Simulation summary

Rb2AuRhF6 in Fm-3m was studied in the Bethe-Salpeter equation (on r²SCAN's bands), where its S1 exciton binding energy (BSE) equals 1.187 eV and its exciton singlet–triplet splitting equals 495.2 meV.

KRh2As2 in I4/mmm was studied in DFT-r2SCAN, where its width of the photon-energy interval showing hyperbolic behaviour equals 0.05 eV, its metric chroma (C*) equals 6, its CIE L* equals 70, its a* equals -5, its yellowness (b*) equals -4 and its minimum plasma energy over polarizations equals 1.46 eV.

Sc2NiGa in Fm-3m was studied in DFT-r2SCAN, where its ΔHf equals -0.55 eV per atom.

MoGaB in Cmcm was studied in DFT-r2SCAN, where its magnetic moment per atom equals 0.00 μB per atom.